With r²SCAN, we obtain for AuGeP [C2, #5] an electron effective mass along a direction 12° from [100] of 0.16 mₑ, an electron effective mass m$_e$* at 12° from the (001) normal of 0.24 mₑ and an effective mass of electrons along the crystallographic b axis of 1.1 mₑ.

With r²SCAN+rVV10, we obtain for Zn2Sn2SbP3 [C2] an electron effective mass along a direction 20° from [100] of 0.087 mₑ, an effective mass of electrons along the crystallographic b axis of 0.10 mₑ and an electron effective mass m$_e$* at 20° from the (001) normal of 0.12 mₑ.

Calculations on Na2Au2ThTe4 [C2/m] with r²SCAN+rVV10 yield an effective mass of electrons along the crystallographic b axis of 0.36 mₑ, a m$_e$* (18° from [10$\bar{1}$]) of 0.47 mₑ and a m$_e$* (18° from [101]) of 0.87 mₑ.

Calculations on GaUI6 [C2/m] with r²SCAN+rVV10 yield an electron effective mass along c of 0.73 mₑ, an effective mass of electrons along the crystallographic b axis of 9.1 mₑ and an effective electron mass along a* of 10 mₑ.